MAX-phase Ta2GaC, ε_biax = +2.4% in the (0001) plane by DFT-LDA -> density of states within about 0.2 eV of the Fermi level 0.408 states/eV per atom, energy relative to the unstrained cell 15.63 meV/atom, mean in-plane stress, positive in tension 7.001 GPa
Au2CrO2 (P-3m1), ε_biax = -1% in the (0001) plane by HISS (remark: doubtful) -> density of states within about 0.2 eV of the Fermi level 0.159 states/eV per atom
AuCu5Sn2 (Amm2) by vdW-DF-cx (remark: doubtful) -> density of states within about 0.2 eV of the Fermi level 0.268 states/eV per atom
Mo3IrPt2 (P4/mmm) by HSE06 hybrid DFT -> density of states within about 0.2 eV of the Fermi level 0.506 states/eV per atom
Ge3Si2C (P3m1) by HSE06 hybrid DFT -> density of states within about 0.2 eV of the Fermi level 0.044 states/eV per atom
HfTaSi2CGe3 (Cm) by r2SCAN meta-GGA -> density of states within about 0.2 eV of the Fermi level 0.354 states/eV per atom
Cu4Si (I-42m) by DFT-LDA -> density of states within about 0.2 eV of the Fermi level 0.161 states/eV per atom
Ni5Cu (P4/mmm) by optB88-vdW -> density of states within about 0.2 eV of the Fermi level 1.532 states/eV per atom, spin polarisation near the Fermi level -73.70 %, largest spin moment on one atom 0.629 μB